Simulation summary

PBEsol ΔSCF on r²SCAN+rVV10 geometries run on gaseous methylsilane (SiH3Me), C atom (bonded to 3 H and Si), isolated gas-phase molecule finished: C 1s photoelectron peak position on a vacuum-referenced binding-energy scale calibrated with one experimental line = 290.49 eV, C 1s XPS peak shift in binding energy, referenced to C with 4 bonded H neighbours in CH4 vapour = -0.35 eV
PBEsol ΔSCF on r²SCAN+rVV10 geometries run on gaseous vinyltrimethylsilane (SiMe3(vinyl)), C atom (bonded to H, C and Si), isolated gas-phase molecule finished: C 1s photoelectron peak position on a vacuum-referenced binding-energy scale calibrated with one experimental line = 289.89 eV, C 1s XPS peak shift in binding energy, referenced to C with 4 bonded H neighbours in CH4 vapour = -0.95 eV
RPBE ΔSCF on r²SCAN+rVV10 geometries run on clean Cu(111) surface, C atom (bonded to 2 H, C and Ga; one of 3 alike) of intact adsorbed GaEt3, adsorbed at an areal density of 1.14/nm² (remark: its lab check passed, but had no case like this) finished: C 1s BE (vs. EF, one-point calibration to experiment) = 283.05 eV
HSE06 ΔSCF on r²SCAN+rVV10 geometries run on amorphous Al2O3 with a surface OH density of 7.2 nm⁻², C atom (bonded to 2 H and 2 C; C-C 1.48 to 1.52 Å) of intact adsorbed butanal, adsorbed at an areal density of 0.90/nm² (remark: one small patch, and a learned potential made the glass; the surface is metastable, as it has a lower form; less sure, as electrons probably drifted into a level that the hole pulls down) finished: EB(C 1s) (adsorbate-free surface E_vac = 0, calibrated to one experimental line) = 291.42 eV
RPBE ΔSCF on r²SCAN+rVV10 geometries run on clean Si-Co-Si trilayer-terminated CoSi2(111), C atom (in C2F3O; bonded to 3 F and C) of reacted CF3COOH (split into OH (on Co and Si) and C2F3O (on Co and Si)), adsorbed at an areal density of 0.91/nm² (remark: its lab check passed, but had no case like this; other products may be lower) finished: C 1s BE (vs. EF, one-point calibration to experiment) = 291.01 eV
PBEsol ΔSCF on r²SCAN+rVV10 geometries run on amorphous SiO2 with a surface OH density of 4.1 nm⁻², C atom (in C4H12NSi; bonded to 3 H and N; one of 2 alike) of the adsorbed product of the step O-H* + SiMe2(NMe2)2 → O-SiMe2(NMe2)* + HNMe2, adsorbed at an areal density of 0.69/nm² (remark: its lab check passed, but had no case like this; one small patch, and a learned potential made the glass; the surface is metastable, as it has a lower form; the product may have lower forms) finished: EB(C 1s) (adsorbate-free surface E_vac = 0, calibrated to one experimental line) = 291.17 eV
RPBE ΔSCF on r²SCAN+rVV10 geometries run on gaseous propane (C3H8), C atom (bonded to 2 H and 2 C), isolated gas-phase molecule finished: C 1s photoelectron peak position on a vacuum-referenced binding-energy scale calibrated with one experimental line = 290.64 eV, C 1s XPS peak shift in binding energy, referenced to C with 4 bonded H neighbours in CH4 vapour = -0.20 eV
PBEsol ΔSCF on r²SCAN+rVV10 geometries run on zinc-blende ZnS(110), with one H2S for each top Zn, a third of them split into SH and H, C atom (in C3H9Si; bonded to 3 H and Si; one of 3 alike) of the adsorbed product of the step S-H* + SiMe3(NMe2) → S-SiMe3* + HNMe2, adsorbed at an areal density of 0.82/nm² (remark: its lab check passed, but had no case like this; the surface is metastable, as it has a lower form; the product may have lower forms) finished: EB(C 1s) (adsorbate-free surface E_vac = 0, calibrated to one experimental line) = 289.15 eV
PBEsol ΔSCF on r²SCAN+rVV10 geometries run on hydroxylated m-HfO2(-111) slab with 2.3 singly coordinated and 2.3 bridge-bonded OH groups per nm² of surface, C atom (in C5HF6O2; bonded to H and 2 C) of reacted hexafluoroacetylacetone (enol) (split into C5HF6O2 (on Hf) and H (on O)), adsorbed at an areal density of 0.76/nm² (remark: its lab check passed, but had no case like this; other products may be lower) finished: EB(C 1s) (adsorbate-free surface E_vac = 0, calibrated to one experimental line) = 290.10 eV
RPBE ΔSCF on r²SCAN+rVV10 geometries run on clean Ir(111) surface, C atom (bonded to 3 H and O) of intact adsorbed SiMe3(OMe), adsorbed at an areal density of 0.98/nm² (remark: its lab check passed, but had no case like this) finished: C 1s BE (vs. EF, one-point calibration to experiment) = 285.58 eV
r²SCAN ΔSCF on r²SCAN+rVV10 geometries run on clean Co(0001) surface, C atom (in C4H4S; bonded to H, C and S, and to Co of the surface) of reacted thiophene (rearranged), adsorbed at an areal density of 1.19/nm² (remark: its lab check passed, but had no case like this; other products may be lower) finished: C 1s BE (vs. EF, one-point calibration to experiment) = 284.13 eV
HSE06 ΔSCF on r²SCAN+rVV10 geometries run on NH2/NH-terminated β-Si3N4(0001) with 6.0 NH2 nm⁻² and 6.0 NH nm⁻², C atom (bonded to 3 F and C; C-F 1.32 to 1.36 Å, C-C 1.55 Å) of intact adsorbed hexafluoroacetylacetone (enol), adsorbed at an areal density of 0.67/nm² (remark: its lab check passed, but had no case like this; at best metastable, as a reacted form is lower; less sure, as electrons probably drifted into a level that the hole pulls down) finished: EB(C 1s) (adsorbate-free surface E_vac = 0, calibrated to one experimental line) = 296.15 eV
r²SCAN ΔSCF on r²SCAN+rVV10 geometries run on gaseous (bis(trimethylsilyl)amido)diethylindium (InEt2(hmds)), C atom (bonded to 2 H, C and In; one of 2 alike), isolated molecule (remark: its lab check passed, but lacked some of these elements) finished: C 1s photoelectron peak position on a vacuum-referenced binding-energy scale calibrated with one experimental line = 289.45 eV, C 1s XPS peak shift in binding energy, referenced to C with 4 bonded H neighbours in CH4 vapour = -1.39 eV, initial-state term of ΔEB(C 1s) relative to C attached to 4 H in CH4 gas = 0.42 eV, core-hole screening part of the C 1s CLS relative to C coordinated to 4 H in an isolated CH4 molecule = -1.81 eV
PBEsol ΔSCF on r²SCAN+rVV10 geometries run on bare RuAl(110), C atom (bonded to H and 2 C, and to Ru of the surface; one of 2 alike) of intact adsorbed (benzene)(1,3-cyclohexadiene)ruthenium, coverage 1.00 per nm² (remark: its lab check passed, but had no case like this; partly dissociated, with a bond stretched by over 18%; at best metastable, as a reacted form is lower) finished: C 1s BE (vs. EF, one-point calibration to experiment) = 284.33 eV
HSE06 ΔSCF on r²SCAN+rVV10 geometries run on dimerized Si(100) (2×1) fully covered by OH/H pairs, one per dimer, with the OH groups in line along one side of the row, C atom (in C6H16HfN2; bonded to 3 H and N; one of 2 alike) of the adsorbed product of the step O-H* + O-Hf(NEtMe)3* → (O)2Hf(NEtMe)2* + HNEtMe (earlier: Hf(NEtMe)4 binds at O-H and loses NEtMe as HNEtMe), adsorbed at an areal density of 0.85/nm² (remark: its lab check passed, but had no case like this; the product may have lower forms) finished: EB(C 1s) (adsorbate-free surface E_vac = 0, calibrated to one experimental line) = 290.35 eV
HSE06 ΔSCF on r²SCAN+rVV10 geometries run on bare Ge(100), with buckled dimers (p(2×2)), C atom (bonded to 2 O and C) of intact adsorbed acetic acid, coverage 0.78 per nm² (remark: less sure, as electrons probably drifted into a level that the hole pulls down) finished: EB(C 1s) (adsorbate-free surface E_vac = 0, calibrated to one experimental line) = 293.72 eV
PBEsol ΔSCF on r²SCAN+rVV10 geometries run on (0001) face of ruthenium with 25% of its hcp hollows filled by oxygen in a 2×2 superstructure, C atom (in CH3Al; bonded to 3 H and Al) of reacted AlHMe2 (split into CH4Al (on O and Ru) and CH3 (on Ru)), adsorbed at an areal density of 0.99/nm² (remark: its lab check passed, but had no case like this; other products may be lower; the hole is probably overscreened in this small cell) finished: C 1s BE (vs. EF, one-point calibration to experiment) = 283.82 eV
r²SCAN ΔSCF on r²SCAN+rVV10 geometries run on gaseous dicobalt hexacarbonyl tert-butylacetylene (CCTBA), C atom (bonded to 2 C and 2 Co), isolated molecule finished: C 1s photoelectron peak position on a vacuum-referenced binding-energy scale calibrated with one experimental line = 290.32 eV, C 1s XPS peak shift in binding energy, referenced to C with 4 bonded H neighbours in CH4 vapour = -0.52 eV, initial-state term of ΔEB(C 1s) relative to C attached to 4 H in CH4 gas = 1.98 eV, core-hole screening part of the C 1s CLS relative to C coordinated to 4 H in an isolated CH4 molecule = -2.50 eV
r²SCAN ΔSCF on r²SCAN+rVV10 geometries run on clean monoclinic ZrO2(-111) surface, C atom (bonded to 3 H and C) of intact adsorbed EtOH, adsorbed at an areal density of 0.75/nm² (remark: its lab check passed, but had no case like this) finished: EB(C 1s) (adsorbate-free surface E_vac = 0, calibrated to one experimental line) = 290.39 eV
RPBE ΔSCF on r²SCAN+rVV10 geometries run on fully oxygen-covered TiN(111), with the O adatoms extending the N sublattice and a third of them carrying H, C atom (in C4HF5, which has no bond to the surface; bonded to H and 2 C) of reacted hexafluorobutadiene (split into C4HF5 (with H from the slab, with no bond to the surface) and HF (with H from the slab, with no bond to the surface)), adsorbed at an areal density of 1.08/nm² (remark: its lab check passed, but had no case like this; an idealized termination; other products may be lower; a charge-transfer final state, so the main line may lie higher) finished: C 1s BE (vs. EF, one-point calibration to experiment) = 284.89 eV
PBEsol ΔSCF on r²SCAN+rVV10 geometries run on bare AlN(10-10), C atom (bonded to 3 H and C) of intact adsorbed EtSH, coverage 1.08 per nm² (remark: its lab check passed, but had no case like this; at best metastable, as a reacted form is lower) finished: EB(C 1s) (adsorbate-free surface E_vac = 0, calibrated to one experimental line) = 290.41 eV
RPBE ΔSCF on r²SCAN+rVV10 geometries run on gaseous 1,3-dimethylimidazol-2-ylidene (IMe), C atom (bonded to 2 N), isolated gas-phase molecule finished: C 1s photoelectron peak position on a vacuum-referenced binding-energy scale calibrated with one experimental line = 289.95 eV, C 1s XPS peak shift in binding energy, referenced to C with 4 bonded H neighbours in CH4 vapour = -0.89 eV
RPBE ΔSCF on r²SCAN+rVV10 geometries run on gaseous tris(isopropylcyclopentadienyl)lanthanum (La(iPrCp)3), C atom (bonded to H, 2 C and La; C-C 1.41 Å, C-La 2.83 Å; one of 6 alike), isolated gas-phase molecule (remark: its lab check passed, but lacked some of these elements) finished: C 1s photoelectron peak position on a vacuum-referenced binding-energy scale calibrated with one experimental line = 289.19 eV, C 1s XPS peak shift in binding energy, referenced to C with 4 bonded H neighbours in CH4 vapour = -1.65 eV
HSE06 ΔSCF on r²SCAN+rVV10 geometries run on bare amorphous InGaZnO4 substrate, C atom (in C6H18N3Si; bonded to 3 H and N; C-N 1.48 Å) of reacted SiH(NMe2)3 (split into C6H18N3Si (on O and Zn) and H (on Ga)), adsorbed at an areal density of 0.86/nm² (remark: its lab check passed, but had no case like this; one small patch, and a learned potential made the glass; other products may be lower) finished: EB(C 1s) (adsorbate-free surface E_vac = 0, calibrated to one experimental line) = 291.98 eV